Simulation summary

At the r2SCAN+rVV10 level, Co4PtTi (#216) (remark: doubtful) shows a density of states N(E) averaged over approximately E_F ± 0.4 eV of 1.046 states/eV per atom, a spin polarisation of the electronic states near the Fermi level of -56.79 % and a largest local spin magnetic moment μ_spin of 1.872 μ_B. According to r2SCAN+D4, O substituting for N in InGaNSb (Pmn21) (1 in 8) has a density of states N(E) averaged over approximately E_F ± 0.4 eV of 0.193 states/eV per atom. According to r2SCAN-L, AlAu2Ca (#62) has a density of states N(E) averaged over approximately E_F ± 0.4 eV of 0.347 states/eV per atom. At the rVV10 level, a phosphorus substitutional on selenium (P(Se)) (site 2 of 6) in HfSe6Te2Zr3 (#156) (1/18 substitution) shows a density of states N(E) averaged over approximately E_F ± 0.4 eV of 0.222 states/eV per atom. At the HSE level, I substituting for S (site 2 of 2) in BaLaMn2S5 (P4/mmm) (1 in 20) (remark: not the ground state; doubtful) shows a density of states N(E) averaged over approximately E_F ± 0.4 eV of 0.088 states/eV per atom. At the HSE level, Cu15GaPt16 (#166) shows a density of states N(E) averaged over approximately E_F ± 0.4 eV of 0.350 states/eV per atom. According to DFT-LDA, a tungsten substitutional on plutonium (W(Pu)) in PuZn2 (#227) (1/8 substitution) has a density of states N(E) averaged over approximately E_F ± 0.4 eV of 1.670 states/eV per atom, a spin polarisation of the electronic states near the Fermi level of 63.93 %, a total spin moment per cell of 35.86 μ_B and a largest local spin magnetic moment μ_spin of 5.097 μ_B. According to optB88-vdW, a lithium substitutional on gallium (Li(Ga)) in GaTiZnZr (#119) (with 12.5% lithium) has a density of states N(E) averaged over approximately E_F ± 0.4 eV of 0.806 states/eV per atom.